Calculated properties

crystal & space group & case & functional & remark & result \\
\hline
WZnAl$_{2}$ & #139 & - & PET-OMAD-S (machine-learned potential) & without LO-TO splitting & ω$_{max}$(Γ) 379 cm-1 \\
CuAuSn6 & R-3 & - & SevenNet-l3i5 (machine-learned potential) & - & formation energy from the elements 0.00 eV/atom \\
zincblende SiSn & - & biaxially strained by +0.75% in the (111) plane & DFT-r2SCAN & - & computed smallest direct gap 0.858 eV \\
In2Ga2BAs5 & Cm & - & M05 & - & computed electronic band gap 1.59 eV \\
Sr$_{3}$Ru$_{2}$O$_{7}$ & #139 & +1.8% [110]/[001] shear strain & CHGNet 0.3.0 (machine-learned potential) & - & E(ε) − E(0) 0.419 meV/atom; tangential stress 0.580 GPa \\
Hg$_{2}$Zn$_{2}$S$_{3}$Te & #8 & - & DFT (LDA) & doubtful: it includes the strain energy of another functional's geometry & formation energy from the elements -0.46 eV/atom \\
Zn3N2 & R-3c & - & DFT-PBEsol & - & DOS near E$_{F}$ (about ±0.2 eV) 0.049 states/eV per atom \\
K$_{2}$PdSe$_{2}$ & #36 & at the lattice parameters of K$_{2}$PdS$_{2}$ & DFT-HSE06 & - & computed smallest direct gap 2.465 eV; median of the energy distribution of optical transitions 5.744 eV \\
AgIn5 & Cmmm & +0.8% biaxial strain in the (100) plane & DFT-PBEsol & - & volume per atom 23.7 Å^3/atom \\
Y$_{3}$Pt$_{2}$Au$_{3}$ & #189 & - & DFT-r2SCAN & - & volume per atom 21.4 Å^3/atom \\
Cd$_{2}$Ga$_{2}$O$_{5}$ & #160 & +3.6% [0001]/[11$\bar{2}$0] shear strain & DFT-r2SCAN & - & computed smallest direct gap 0.348 eV \\
Pd$_{2}$AuAgSn$_{4}$ & #164 & - & PET-OMat-S (machine-learned potential) & - & volume per atom 22.4 Å^3/atom \\
AgHgPS$_{2}$O$_{2}$ & #5 & - & DFT-r2SCAN & - & formation energy from the elements -0.90 eV/atom \\
RbNa$_{5}$As$_{2}$ & #71 & biaxially strained by +1% in the (010) plane & PET-OMat-S (machine-learned potential) & - & volume per atom 33.3 Å^3/atom \\
Ga6AlN3As4 & Imm2 & +2.25% shear strain between [010] and [001] & N12 & - & E(ε) − E(0) 1.767 meV/atom; tangential stress 1.491 GPa \\
Sc$_{4}$PtCu$_{2}$Ga & #166 & - & PET-OMat-S (machine-learned potential) & - & elastic stiffness constant C$_{44}$ 37.39 GPa; VRH Poisson's ratio 0.314; longitudinal acoustic velocity (polycrystalline average) 4.774 km/s; S-wave velocity of the polycrystalline material 2.486 km/s; elastic-constant Debye temperature T$_{D}$ 316.9 K \\